DFT results

## tetragonal NiAs2O4 in No. 135
r²SCAN+U+rVV10 results
modulus of rigidity: 30 GPa
Young's modulus of elasticity: 81 GPa

## monoclinic CaSO3 in No. 14
r2SCAN results
E_f: -2.3 eV atom⁻¹
expt.: CaSO3 (phase not stated): formation enthalpy = -1159.4 kJ/mol, or -2.4033 eV/atom (298 K)

## triclinic CoTcSi14N32 in No. 2
HSE06 results
calculated band gap: 2.0 eV

## Zr3Sn2ON in P2/m
r2SCAN results
ρ: 7.50 g/cm^3
energy relative to competing phases: 268 meV per atom
atomisation energy per atom: 5.82 eV atom⁻¹
N(EF): 0.38 per eV per atom